Computed values

compound  system  theory  remark  result
elementary step CCN* + * → C2* + N* on Ru(10-15)  -  rev-vdW-DF2  not checked against measurements  surface reaction energy ΔE, each adsorbate in its own cell -0.95 eV
cleavage of hydrogen from surface-bound AlH(CH3)Cl, with Al(CH3)Cl and H both staying adsorbed, on Al3Ti(110) terminated by aluminum  -  rev-vdW-DF2  this method puts whole depositions too far uphill  surface reaction energy ΔE, each adsorbate in its own cell 0.00 eV
amorphous HfO2 with 6.7 OH per nm²  reaction OH* + Hhfac → hfac* + H2O (Hhfac = hexafluoroacetylacetone (enol)), 1.19 nm² cell  r²SCAN+rVV10  not checked against measurements; one patch of a glass that a learned potential made  energy of the separated products relative to the separated reactants, with surface annealing -0.95 eV
reaction Rh(MeCp)* + O* → Rh* + cyclo[C(CH3)(O)CHCHCHCH]* on Rh(211)  -  r²SCAN+rVV10//rev-vdW-DF2  this method puts whole depositions too far uphill; the slab's lower magnetic state isn't used  surface reaction energy ΔE, each adsorbate in its own cell 1.04 eV
HCOOH* dissociation into HCO* and OH* on F-precovered Mo(110) (10.7 F/nm²)  A = 1.12 nm²  rev-vdW-DF2  not checked against measurements; the layer rearranges into a higher form than its reference, and a lower one may exist; the layer has a lower arrangement that the search missed  surface reaction energy ΔE, each adsorbate in its own cell -1.54 eV
amorphous SiO2 with 4.1 OH per nm²  reaction O-H* + Mo(NtBu)2(NMe2)2 → O-Mo(NtBu)2(NMe2)* + HNMe2 (Mo(NtBu)2(NMe2)2 = bis(tert-butylimido)bis(dimethylamido)molybdenum) at a full inhibitor layer of butylphosphonic acid (bound by BuPO3H2 + OH* → PC4H10O3* + H2O; 3.4 per nm²), less one molecule per cell,, 1.45 nm² cell  optB88-vdW//r²SCAN+rVV10  not checked against measurements; one patch of a glass that a learned potential made; the slab has a lower form  E(adsorbed products) − E(separated reactants) -0.74 eV; net reaction energy with reactants and products at infinite separation 0.54 eV
amorphous Si3N4, surface groups: 4.3 NH2/nm² + 4.3 NH/nm²  reaction Ru(C6H6)(chd) → Ru(C6H6)* + chd (Ru(C6H6)(chd) = (benzene)(1,3-cyclohexadiene)ruthenium), supercell area of 1.16 nm²  HSE06-D3(BJ)//r²SCAN+rVV10  not checked against measurements; its edge-sharing tetrahedra may be unusually reactive; one patch of a glass that a learned potential made; the slab has a lower form  net reaction energy with reactants and products at infinite separation 1.54 eV
clean tungsten (110) surface  reaction WCl5 → WCl5* (between the inhibitors) at a full inhibitor layer of bis(dimethylamino)dimethylsilane (bound by SiMe2(NMe2)2 → SiC4H12N* + C2H6N*; 1.3 per nm²), supercell area of 1.48 nm²  r²SCAN+rVV10  not checked against measurements  E(adsorbed products) − E(separated reactants) -3.65 eV